First-principles data

crystal  space group  case  theory  remark  lowest optical phonon at the zone centre (negative if imaginary) [cm⁻¹]
MgPbSe2  P3m1, trigonal  -  PET-OMat-S (machine-learned potential)  -  28.10
ordered Sn0.25Ge0.125Si0.625  P3m1, trigonal  -  PET-MAD-S 1.6 (machine-learned potential)  -  39.07
ordered Cd0.5Zn0.5S0.75Se0.25  P3m1, trigonal  -  MACE-MPA-0 (machine-learned potential)  -  31.84
Y2Te2S  R-3m  -  r²SCAN+rVV10  -  49.55
PbSnCS  P3m1, trigonal  -  DFT (LDA)  -  20.16
ordered Cd0.5Zn0.5Te  P-4m2, tetragonal  -2.4% biaxial strain in the (110) plane  bond-order (force field)  -  88.64
TiVGe2  Pmm2  -  SevenNet-0 (machine-learned potential)  doubtful: it relaxed to a cell whose proportions differ from the given one's by over 8%  62.29
Fe4Ni  Fmmm, orthorhombic  -  PET-OMat-S (machine-learned potential)  -  51.06
ordered In0.5Ga0.5AlO3  R3, rhombohedral  -  SevenNet-l3i5+D3(BJ) (machine-learned potential)  -  164.4
Ru3Ag  Cmmm, orthorhombic  -  DFT-PBEsol  -  -60.20
La2ScTiO6  Pm, monoclinic  -  PET-OMat-S (machine-learned potential)  -  80.61
NbW3C2N2  Pmm2, orthorhombic  -  PET-OMat-S (machine-learned potential)  -  153.1
ordered EuS0.5Te0.5  P4/mmm, tetragonal  -  MACE-MPA-0 (machine-learned potential)  -  37.44
TaNbCN  Cm  -  PET-OMAD-S (machine-learned potential)  -  187.9
ordered Hf0.5Zr0.5S2  P-4m2, tetragonal  -  DFT (LDA)  -  -60.54
Pt3NiSi4  Pm, monoclinic  -  SevenNet-0 (machine-learned potential)  -  35.26